Calculated properties

At the LAK on r²SCAN geometries level, an O atom (bonded to 1 In, 1 Ga and 2 Zn at 1.94 to 2.27 Å) in amorphous InGaZnO4 with a low mass density of 5.53 g cm⁻³ (quenched sample no. 4, free of defects) (remark: such values missed their lab check; a learned potential made the glass) shows a nuclear quadrupole coupling constant C_Q of ¹⁷O of -3.78 MHz.